Simulation summary

## monoclinic HfO2 (space group P2_1/c), pair made of Sr incorporated on the Hf sublattice and Zr incorporated on the Hf sublattice, charge -1, spin 1/2, about C1 symmetry, nucleus: Hf with 7 O at 2.04 to 2.21 Å, 3.09 Å from the atom with the most spin
HSE results
Voronoi atomic spin population ρ: -0.004 electrons
atomic d spin population ρd (PAW sphere): -0.003 electrons

## 3C-SiC (space group F-43m), Fe on Si's site, 3C polytype, charge +2, spin 1, about Td symmetry, nucleus: Si with 4 C at 1.88 to 1.89 Å, 5.34 Å from the atom with the most spin, mean of 12 alike
PBEsol on HSE06 geometries results
remark: may be spin-contaminated
Voronoi atomic spin population ρ: 0.000 electrons